## HfTiN<sub>2</sub> (C2/m)
GGA-PBEsol results
near-Fermi-level density of states (DOS, window half-width ≈ 0.4 eV): 0.389 states/eV per atom

## MnCoP (Pnma)
DFT-LDA results
remark: doubtful
near-Fermi-level density of states (DOS, window half-width ≈ 0.4 eV): 0.708 states/eV per atom

## TaW2O8 (Amm2)
GGA-PBE results
near-Fermi-level density of states (DOS, window half-width ≈ 0.4 eV): 0.198 states/eV per atom

## TaW2N3 (P-62c)
GGA-PBE results
near-Fermi-level density of states (DOS, window half-width ≈ 0.4 eV): 0.458 states/eV per atom

## HfW<sub>2</sub>TiO<sub>8</sub> (Pmmm), -2.4% biaxial strain parallel to (010), zero out-of-plane strain
GGA-PBE results
near-Fermi-level density of states (DOS, window half-width ≈ 0.4 eV): 0.556 states/eV per atom
strain energy: 26.07 meV per atom
half-trace of the in-plane stress tensor (compression negative): -15.63 GPa

## PbSi<sub>2</sub>Ge<sub>3</sub> (Cm)
GGA-PBEsol results
near-Fermi-level density of states (DOS, window half-width ≈ 0.4 eV): 0.131 states/eV per atom

## Zr6AlSiC4 (P-6m2), on the lattice of Ti6AlSiC4
r2SCAN meta-GGA results
near-Fermi-level density of states (DOS, window half-width ≈ 0.4 eV): 0.299 states/eV per atom

## Ga<sub>4</sub>Al<sub>2</sub>Sb<sub>2</sub>PN<sub>3</sub> (Pm), ε_[001] = +1.6%, uniaxial
DFT-LDA results
near-Fermi-level density of states (DOS, window half-width ≈ 0.4 eV): 0.222 states/eV per atom

## Ta<sub>2</sub>Al<sub>3</sub>C<sub>4</sub> (P6<sub>3</sub>/mmc), ε_[1-100] = -1%, uniaxial
GGA-PBEsol results
near-Fermi-level density of states (DOS, window half-width ≈ 0.4 eV): 0.141 states/eV per atom
strain energy: 1.262 meV per atom
σ (uniaxial, tension positive): -3.561 GPa

## Hf<sub>4</sub>SSe<sub>6</sub>Te (P3m1)
PBEsol+SOC results
near-Fermi-level density of states (DOS, window half-width ≈ 0.4 eV): 0.163 states/eV per atom

## pyrite-type palladium diselenide
r2SCAN+rVV10 results
near-Fermi-level density of states (DOS, window half-width ≈ 0.4 eV): 0.561 states/eV per atom

## Ba<sub>3</sub>FeN<sub>3</sub> (P6<sub>3</sub>/m), (0001) in-plane biaxial strain of -3%
GGA-PBEsol results
near-Fermi-level density of states (DOS, window half-width ≈ 0.4 eV): 0.341 states/eV per atom
maximum site-projected spin moment: 1.423 Bohr magnetons
strain energy: 12.29 meV per atom
half-trace of the in-plane stress tensor (compression negative): -3.380 GPa

## orthorhombic La-123
GGA-PBEsol results
near-Fermi-level density of states (DOS, window half-width ≈ 0.4 eV): 0.455 states/eV per atom

## Nb<sub>3</sub>WPt<sub>4</sub>Si<sub>4</sub> (Pm)
vdW-DF results
near-Fermi-level density of states (DOS, window half-width ≈ 0.4 eV): 0.565 states/eV per atom

## Si6CGe5 (P3m1), +0.8% biaxial strain in the (0001) plane
GGA-PBE results
near-Fermi-level density of states (DOS, window half-width ≈ 0.4 eV): 0.080 states/eV per atom
strain energy: 1.361 meV per atom
half-trace of the in-plane stress tensor (compression negative): 1.429 GPa

## TiPt<sub>3</sub>SSe<sub>7</sub> (Pm), ε_[010] = +0.8%, uniaxial
r2SCAN+D3(BJ) results
near-Fermi-level density of states (DOS, window half-width ≈ 0.4 eV): 0.169 states/eV per atom
strain energy: 0.547 meV per atom
σ (uniaxial, tension positive): 0.990 GPa

## RuFe<sub>2</sub>Pd (P4/mmm), under 4 GPa
GGA-PBE results
remark: doubtful
near-Fermi-level density of states (DOS, window half-width ≈ 0.4 eV): 1.254 states/eV per atom
maximum site-projected spin moment: 2.781 Bohr magnetons

## Ta<sub>2</sub>W<sub>2</sub>Se<sub>5</sub>Te<sub>3</sub> (P3m1), (0001) in-plane biaxial strain of -1.5%
r2SCAN meta-GGA results
remark: doubtful: the average over energy may be far from the value at the Fermi level itself, and can even change the other way
near-Fermi-level density of states (DOS, window half-width ≈ 0.4 eV): 0.433 states/eV per atom

## Mn<sub>2</sub>FeNi<sub>9</sub> (Cmmm)
DFT-LDA results
near-Fermi-level density of states (DOS, window half-width ≈ 0.4 eV): 1.014 states/eV per atom
spin polarization near the Fermi level: 2.08 %
maximum site-projected spin moment: 2.889 Bohr magnetons

## Mn<sub>5</sub>Si<sub>3</sub> (P6<sub>3</sub>/mcm)
r2SCAN meta-GGA results
near-Fermi-level density of states (DOS, window half-width ≈ 0.4 eV): 0.947 states/eV per atom

## orthorhombic ditungsten carbide, (001) in-plane biaxial strain of -1.6%
GGA-PBE results
near-Fermi-level density of states (DOS, window half-width ≈ 0.4 eV): 0.474 states/eV per atom
strain energy: 12.60 meV per atom
half-trace of the in-plane stress tensor (compression negative): -10.12 GPa

## titanium(III) phosphate (Cmcm), (010) in-plane biaxial strain of +0.5%
r2SCAN meta-GGA results
remark: doubtful
near-Fermi-level density of states (DOS, window half-width ≈ 0.4 eV): 0.211 states/eV per atom

## PbSi<sub>5</sub>C<sub>5</sub>Sn (P3m1)
DFT-LDA results
near-Fermi-level density of states (DOS, window half-width ≈ 0.4 eV): 0.135 states/eV per atom

## D8m pentatungsten trisilicide, ε_[001] = -1%, uniaxial
GGA-PBE results
near-Fermi-level density of states (DOS, window half-width ≈ 0.4 eV): 0.543 states/eV per atom